Simulation summary

r2SCAN+rVV10 gives atomic Cl adsorbed on Si(100)-(2×1), with one Cl on each dimer atom (coverage 0.85 per nm²) (remark: a bond of the surface opens) a shift in the local vacuum level above the surface upon adsorption of -0.06 eV and a size of the Hirshfeld-partitioned spin moment on the adsorbed species of 0.01 μB.